First-principles data

1. SiB3N4 (R-3m): DFT-r2SCAN cell volume per atom 10 Å3/atom